Crystal & Symmetry & System & Method & Remark & Result \\
\hline
amorphous In-Ga-Zn oxide (In:Ga:Zn = 2:2:1) & - & In atom (neighbours O at 2.02, 2.09, 2.21, 2.30, 2.32 and 2.34 Å; nearest metal Ga at 3.04 Å; 2.71 Å from the defect) at interstitial H (charge +1; as a hydroxyl; nearest metals In at 2.3 Å, In at 2.6 Å, In at 2.7 Å, In at 2.7 Å and Ga at 3.0 Å) & r2SCAN ΔSCF & not checked against measurements; a learned potential made the glass; includes a lasting rearrangement of the glass; without the cell's charged background, about 0.2 eV higher per unit of positive charge & In 3d binding energy relative to the average for indium in the defect-free film 0.08 eV \\
amorphous oxide of In and Zn in the atomic ratio 1:2 & - & Zn atom (neighbours O at 1.89, 1.93 and 1.97 Å; nearest metal Zn at 2.77 Å; 2.26 Å from the defect) at an O vacancy (charge +1; the missing O was bonded to 2 In and 2 Zn; nearest metals In at 2.0 Å, Zn at 2.3 Å, Zn at 2.5 Å, In at 2.7 Å and Zn at 3.2 Å) & LAK on r2SCAN geometries & a learned potential made the glass; it may ionize in a larger cell; this form is never the stable one in HSE06 & local s spin magnetization inside the PAW sphere 0.020 electrons; p component of the local spin magnetization in the PAW sphere 0.032 electrons; d spin density integrated over the atom's PAW sphere 0.012 electrons \\
wurtzite Al$_{0.75}$Sc$_{0.25}$N doped with 16.7% Y on the cation sites & - & (0001) film, 0% biaxial strain, one Al$_{28}$Sc$_{12}$Y$_{8}$N$_{48}$ SQS & DFT (PBEsol) & the same calculation in r2SCAN+rVV10 missed its lab check & electromechanical coupling factor kt² 24.1 % \\
reaction Ru(acac)3(g) + 9/2 N2H4(g) → Ru(s) + 9 HCN(g) + 6 CO(g) + 15 H2(g) & - & acac: acetylacetonate & ωB97M(2) with measured sublimation enthalpies & the same calculation in ωB97M-V missed its lab check & reaction enthalpy at 298 K 12.64 eV \\
CoAl(001)/BaTiO$_{3}$(001)/CoAl(001) capacitor (P4mm film, Co-terminated electrodes) under short-circuit boundary conditions & - & ferroelectric thickness 17 cation layers, BaO terminal planes, CsCl-structure CoAl contacts strained to match the film, ideally abrupt interfaces, one domain & LDA on r2SCAN+rVV10 geometries & the same calculation in r2SCAN+rVV10 missed its lab check; sensitive to spin; carriers spilled into the film in r2SCAN+rVV10, so barriers and fields reflect a pinned band edge, not the interface; includes any change in the interface's bonding & electron barrier with polarization pointing away from the electrode minus that with it pointing toward the electrode 0.58 eV \\
gaseous Mo(NtBu)(OH)2⁻ & - & doublet, anion of: (tert-butylimido)dihydroxomolybdenum & ωB97X-D3(BJ) & - & Mo Hirshfeld charge 0.23 e; net charge on the tert-butylimido ligand from Hirshfeld population analysis -0.51 e; Hirshfeld q(OH) per ligand -0.36 e; spin population (Hirshfeld) of the molybdenum atom 0.96; tert-butylimido Hirshfeld spin population -0.05; Hirshfeld N$_{α}$ − N$_{β}$ for each hydroxo ligand 0.04 \\
one Ti atom on an ideal, vacancy-free hexagonal bilayer SiO$_{2}$ film (free-standing) & - & as adsorbed, periodic sheet model with 84 atoms & r2SCAN+rVV10 & - & HOMO energy referenced to vacuum at the atom-bearing face -2.77 eV; lowest unoccupied molecular orbital (LUMO) energy with respect to the vacuum on the atom's side of the sheet -2.63 eV \\
a-In–Ga–Zn–O with cation ratio In:Ga:Zn = 5:1:6 & - & O atom (bonded to 2 In and 2 Zn at 1.99 to 2.20 Å), melt-quench model no. 1, without defects & LAK on r2SCAN geometries & such values missed their lab check; a learned potential made the glass; the sign means little, as η is near 1 & electric quadrupole coupling constant C_Q of the O-17 nucleus 2.25 MHz \\
Al-Sc compound Al$_{3}$Sc & #221 & isolated 1.18 nm thick (111) slab, thickness: 5 atomic layers, adsorbate: O (ordered, top side only), coverage: 3.5 atoms/nm² & DFT (r2SCAN) & this method missed its lab check on elements' work functions & (Φ$_{top}$ + Φ$_{bottom}$)/2 4.31 eV \\
the gas-phase ion-pair formation e⁻ + ZnFCl → ZnF⁺ + Cl⁻ + e⁻ & - & - & CCSD(T)//ωB97X-D3(BJ) & not checked against measurements & thermodynamic threshold (T = 0 K) 10.26 eV \\
reaction Ti(N(CH3)2)(NH3)* → Ti(N(CH3)2)(NH2)* + H* on N/Ti-terminated TiN(100) & - & - & rev-vdW-DF2 & the barrier may be too low, as DFT didn't follow the whole path & TS N···H distance (bond cleavage) 1.32 Å; ν‡ (magnitude of the imaginary frequency, fixed slab) 1177 cm-1; Q$_{ads}$^TS (Bader, net) 0.24 e; ΔZPE‡ (forward) -0.16 eV \\
the aqueous cleavage of the Hf-O bond of Hf(OH)3-OHf(OH)3 (a cluster model of HfO2) by F⁻ & - & no further explicit waters, etchant at 1 mol/L, a path on which the metal first binds the new group & LC-ωPBE-D3(BJ)/SMD//B3LYP-D4 & this method missed its lab check; the metal has fewer neighbors than in many solids, so may react far more easily than its film; the metal may hold too few waters; with so few waters the separated reactants lie too high, so the etchant seems too reactive; ωB97M-V's barriers on metals are below measured ones; forms with a further bridge, which can be much lower, were left out & Gibbs free energy barrier at 25 °C (largest rise from the reactants or any preceding minimum) 109.7 kJ/mol; log10 of the Eyring rate constant per bond (s⁻¹) at 25 °C and 1 M etchant -6.4 \\
aqueous [Si(OH)4] & - & tetrahedral, singlet & ωB97M-V/SMD//B3LYP-D4 with 12 explicit outer waters & - & average summed intrinsic atomic orbital charge of the outer-sphere waters 0.16 e \\
amorphous SiO2 with 4.1 OH per nm² & - & band of the O-H stretch of hydrogen-bonded OH bonded to Si (one mode per cell) at the reacting site before the step O-H* + Si(nPr)(OMe)3 → O-Si(nPr)(OMe)2* + MeOH, 1.5 nm² cell & r2SCAN+rVV10 & such values missed their lab check in r2SCAN+rVV10; one small patch, and a learned potential made the glass & vibrational frequency in the harmonic approximation 3600 cm-1; harmonic wavenumber with deuterium substituted for hydrogen 2622 cm-1 \\
wurtzite GaN doped with 50% Sc on the cation sites & - & film orientation (0001), biaxial strain +1%, one Ga$_{24}$Sc$_{24}$N$_{48}$ SQS, switching path: uniform, via layered hexagonal & DFT (LDA) & the same calculation in r2SCAN+rVV10 missed its lab check; real films switch at far lower fields & intrinsic E$_{c}$ from the steepest slope of the path (forward) 11.1 MV/cm; intrinsic switching field from the maximum slope of the energy path, backward 11.0 MV/cm \\
clean copper (111) surface & - & 2,2,6,6-tetramethyl-3,5-heptanedione (enol) adsorbed, 1.48 nm² surface unit cell, gas-phase pressure of 10 Pa & transition-state theory on r2SCAN+rVV10 & - & log10 θ$_{eq}$ of the intact molecule at 250 °C, neglecting reactions -3.8 \\
polar orthorhombic (Pca21) Hf0.5Zr0.5O2 with La on 3.12% of the cation sites and Ta on 3.12% of the cation sites & - & stress-free, one quasi-random Hf15Zr15LaTaO64 cell, uniform polarization reversal with the polar and spacer layers swapping roles & r2SCAN+rVV10 & another path to the same state is lower & volume per cation at the transition state 36.03 Å³; calculated E$_{gap}$ (at the transition state) 4.6 eV \\
amorphous oxide of In and Zn in the atomic ratio 2:1 & - & In atom (bonded to 6 O; 3.68 Å from the defect) at an O vacancy holding two H (charge 0; as two H on metals; the missing O was bonded to 4 In; nearest metals In at 2.1 Å, In at 2.2 Å, In at 2.7 Å, In at 3.0 Å and In at 3.5 Å) & HSE06 on r2SCAN geometries & such values missed their lab check, which had only other elements; a learned potential made the glass; the structure isn't a minimum in HSE06 & C_Q(¹¹⁵In) -78 MHz \\
Al(N(CH$_{3}$)$_{2}$)2* + Ta(CH$_{3}$)$_{3}$Cl$_{2}$* → Al(N(CH$_{3}$)$_{2}$)2Cl* + Ta(CH$_{3}$)$_{3}$Cl* on the Al-terminated Al$_{3}$Ta(110) surface & - & - & rev-vdW-DF2 & the program warned about an electronic state & TS Ta···Cl distance (bond cleavage) 3.17 Å; length of the forming Al-Cl bond in the transition state 3.75 Å; ν‡ (magnitude of the imaginary frequency, fixed slab) 74 cm-1; ΔZPE‡ (forward) 0.08 eV \\
gas-phase dissociative ionization e⁻ + SeCl(NMe2) → Se(NMe2) + Cl⁺ + 2 e⁻ & - & - & ωB97M-V//ωB97X-D3(BJ) & not checked against measurements & thermodynamic threshold (T = 0 K) 15.54 eV \\
Pt in place of one Rh atom 5.2 Å below the Rh(110) surface & - & - & rev-vdW-DF2 & this method missed its lab check on pure metals & substitution energy of Pt for Rh relative to bulk Pt and bulk Rh -0.04 eV \\
Σ21 (541)[-111] symmetric tilt grain boundary in bcc Fe & - & - & DFT (r2SCAN) & this method missed its lab check; r2SCAN probably overstates its magnetism & grain boundary energy 1.222 J/m^2; boundary excess volume V$_{xs}$ per unit area 0.17 Å \\
a-InGaZnO$_{4}$ (low density, 5.24 g/cc) & - & O atom (neighbours Ga at 1.82 Å (which has 3 O), Zn at 1.92 Å (4 O), Ga at 1.95 Å (5 O); 2.71 Å from the defect) at interstitial H (charge -1; as H on metal; nearest metals Ga at 1.6 Å, Zn at 1.8 Å, Ga at 3.0 Å, Zn at 3.2 Å and Ga at 3.3 Å) & r2SCAN ΔSCF & not checked against measurements; a learned potential made the glass; usually not the lowest form at this charge; without the cell's charged background, about 0.2 eV higher per unit of positive charge & O 1s binding energy relative to the average for oxygen in the defect-free film -0.08 eV \\
the reaction Ta(NH3)F5* → Ta(NH2)(HF)F4* on N-terminated ε-TaN(10-11) & - & - & harmonic transition-state theory on RPBE//rev-vdW-DF2 & the barrier may be far too high, as the path may not begin at the reactant's lowest pose; only an estimate, as no saddle converged & log10 of the forward rate coefficient in s⁻¹ at 200 °C -12.6; log10 of the forward rate coefficient in s⁻¹ at 300 °C -8.1; log10 of the forward rate coefficient in s⁻¹ at 400 °C -4.9; log10 k$_{r}$ (s⁻¹) for the reverse reaction at 300 °C 1.8 \\